Simulation summary

## clean W(110), Mo atom (in ClMoO2; bonded to 2 O and Cl, and to 2 W of the surface) of reacted MoO2Cl2 (split into ClMoO2 (on W) and Cl (on W)), surface concentration Γ = 0.88 nm⁻²
r2SCAN ΔSCF on r2SCAN+rVV10 geometries results
remark: not checked against measurements; other products may be lower; less sure for a transition metal in a compound
work-function-corrected Mo 3d5/2 BE shift (adsorbate-free surface Φ added) relative to Mo coordinated by 2 O and 2 Cl in gas-phase MoO2Cl2: -6.14 eV
ΔE_initial(Mo 3d5/2) relative to Mo bonded to 2 O and 2 Cl in MoO2Cl2(g), after adding the work function Φ of the adsorbate-free surface: -2.12 eV
final-state (screening) part of the Mo 3d5/2 shift (relative to Mo bonded to 2 O and 2 Cl in gaseous MoO2Cl2, after adding the adsorbate-free surface's work function): -4.02 eV

## CoCl2(ads) on CoAl(110) with Al/Co termination
r2SCAN+rVV10//rev-vdW-DF2 results
remark: the same calculation in rev-vdW-DF2 missed its lab check on binding energies; the energy of spin polarization is rev-vdW-DF2's; the slab's lower magnetic state isn't used
harmonic-oscillator adsorption free energy at 10 Pa, 200 °C: -1.09 eV
harmonic-oscillator adsorption free energy at 10 Pa, 300 °C: -0.82 eV
harmonic-oscillator adsorption free energy at 10 Pa, 400 °C: -0.55 eV